First-principles data

According to SOGGA, neutral boron in an interstitial position (Bᵢ) in Sr₂CaCu₂ (space group P4/mbm, no. 127) (30-atom cell, from the pure elements) (remark: doubtful: it includes the strain energy of another functional's geometry) has a ΔEf of 1.0 eV. At the PET-OMat-S (machine-learned potential) level, a neutral silver-site vacancy (VAg) (site 1 of 6) in Pt₅Ag₆ (space group Cm, no. 8) (33-atom cell, Ag-rich) shows a ΔEf of 0.8 eV. According to PET-OMat-S (machine-learned potential), a neutral Fe-on-Ga antisite in Fe6IrGa (space group R-3m) (32-atom cell, from the pure elements) has a ΔEf of 0.3 eV. At the SevenNet-l3i5 (machine-learned potential) level, a neutral oxygen-site vacancy (VO) (site 3 of 5) in LaBSiO₅ stillwellite (space group P3₁, no. 144) (24-atom cell, from the pure elements) shows a ΔEf of 5.8 eV. At the LDA level, neutral interstitial gallium (Gaᵢ) in AgGaTe₂ (space group P4̄m2, no. 115) (32-atom cell, from the pure elements) (remark: doubtful: it includes the strain energy of another functional's geometry) shows a ΔEf of 0.7 eV. At the LDA level, a neutral palladium-on-tin antisite defect (PdSn) in FePd₉Sn₂ (space group P4/mmm, no. 123) (24-atom cell, from the pure elements) (remark: doubtful: it includes the strain energy of another functional's geometry) shows a ΔEf of 2.3 eV. At the HSE06 level, a neutral indium-site vacancy (VIn) in Y₂InSn₂ (space group P4/mbm, no. 127) (30-atom cell, from the pure elements) (remark: doubtful: it includes the strain energy of another functional's geometry) shows a ΔEf of 0.3 eV. According to rSCAN, a neutral Nb vacancy in Nb2CP (space group P63/mmc) (32-atom cell, from the pure elements) (remark: doubtful: it includes the strain energy of another functional's geometry) has a ΔEf of 3.9 eV. According to PBEsol, a neutral sulfur-site vacancy (VS) (site 1 of 3) in a sheet of Bi₅SbS₃Te₆ (30-atom cell, from the pure elements) has a ΔEf of 1.5 eV. At the PBEsol level, a neutral zinc-site vacancy (VZn) (5-fold site) in Sr₂Zn₃Ga₄Si (space group P4̄m2, no. 115) (30-atom cell, from the pure elements) shows a ΔEf of 1.0 eV. According to PBEsol, a neutral Ga vacancy (site 1 of 3) in In5Ga3As8 (space group Pm) (32-atom cell, from the pure elements) (remark: doubtful) has a ΔEf of 3.0 eV. According to PET-MAD-S 1.6 (machine-learned potential), a neutral rubidium-site vacancy (VRb) (9-fold site) in Cs₄Rb₂SbBi (space group P6̄m2, no. 187) (32-atom cell, from the pure elements) has a ΔEf of 1.1 eV.